First-principles data

crystal & symmetry & system & method & result \\
\hline
Pb3SnTe4 & Pm-3m & Te 3d core level, reference: NiTe2, in space group 164 & DFT (r2SCAN) & BE relative to the VBM 572.61 eV; ΔBE -0.01 eV; initial-state shift -0.48 eV; screening correction to the initial-state core-level shift 0.46 eV \\
Y$_{7}$ScO$_{12}$ & C2/c, No. 15 & O(1s) photoemission peak & hybrid DFT (HSE06) & BE relative to the VBM 526.00 eV \\
ilmenite NiTiO3 & R-3 & Ti 2p3/2 core level & r2SCAN+U & BE relative to the VBM 458.14 eV \\
perovskite YGaO3 & Pnma & Ga 2p core level, reference: gallium, in space group 64 & DFT (r2SCAN) & BE relative to the VBM 1114.93 eV; ΔBE -1.47 eV; initial-state shift -3.53 eV; screening correction to the initial-state core-level shift 2.06 eV \\
n = 2 Ruddlesden–Popper Sr$_{3}$Ti$_{2}$O$_{7}$ & - & Sr(3d) photoemission peak, reference: strontium, in space group 225 & DFT (r2SCAN) & BE relative to the VBM 131.26 eV; ΔBE -2.94 eV; initial-state shift -4.48 eV; screening correction to the initial-state core-level shift 1.54 eV \\
AsPO$_{4}$ & Pnma, No. 62 & As(3d5/2) photoemission peak & hybrid DFT (HSE06) & BE relative to the VBM 41.64 eV \\
Sn2O(CO3) & P212121 & O 1s core level & hybrid DFT (HSE06) & BE relative to the VBM 529.09 eV \\
kesterite Cu$_{2}$ZnSnS$_{4}$ & - & S(2p) photoemission peak, reference: 2H-TaS2, in space group 194 & DFT (r2SCAN) & BE relative to the VBM 162.18 eV; ΔBE 1.37 eV; initial-state shift 0.98 eV; screening correction to the initial-state core-level shift 0.39 eV \\
ziesite (Cu$_{2}$V$_{2}$O$_{7}$) & - & V(2p3/2) photoemission peak & hybrid DFT (HSE06) & BE relative to the VBM 514.00 eV \\
Ba$_{2}$ZnO$_{3}$ & C2/c, No. 15 & Ba(3d) photoemission peak, reference: barium, in space group 229 & DFT (r2SCAN) & BE relative to the VBM 778.39 eV; ΔBE -2.11 eV; initial-state shift -3.83 eV; screening correction to the initial-state core-level shift 1.71 eV \\
NbVO$_{5}$ & Pnma, No. 62 & O(1s) photoemission peak & hybrid DFT (HSE06) & BE relative to the VBM 526.51 eV \\
Ba$_{3}$V$_{4}$O$_{13}$ & C2/c, No. 15 & O(1s) photoemission peak & hybrid DFT (HSE06) & BE relative to the VBM 526.54 eV \\